Calculated properties

* wesselsite (strontium copper tetrasilicate): DFT (r2SCAN) (remark: without LO-TO splitting) maximum zone-center phonon frequency (no LO-TO splitting) 1291 cm^-1